r²SCAN predicts that Zr20PbBiSb12N2 (P31m) has a calculated density of 7.98 g cm⁻³, an energy relative to the most stable decomposition products of 92 meV/atom, a cohesive energy E_c of 5.24 eV/atom and a DOS at the Fermi level of 0.65 per eV per atom.
HSE gives monoclinic Cu8PdO9 (C2/c) a cell volume per atom of 11.0 Å^3/atom.
r2SCAN+rVV10 predicts that tetragonal CsIr2Sb2 (I4/mmm) has a calculated density of 9.22 g cm⁻³, a cohesive energy E_c of 4.64 eV/atom and a DOS at the Fermi level of 0.286 per eV per atom.
r2SCANh predicts that La9Ta2PoO21 (P1) has an enthalpy of formation of -3.40 eV/atom.
HSE predicts that cubic Ba3WO6 (Fm-3m) has a calculated energy band gap of 4.11 eV.
r²SCAN gives hexagonal Ta2NbC2Sb (P63/mmc) a calculated energy band gap of 0.00 eV.
r²SCAN gives HfZr2Fe5Co (P-3m1) a mean formation energy of a set of vacancies of 2.51 eV.
r²SCAN predicts that monoclinic La2Y5Hf6N15 (Cm) has a bulk elastic modulus of 183 GPa.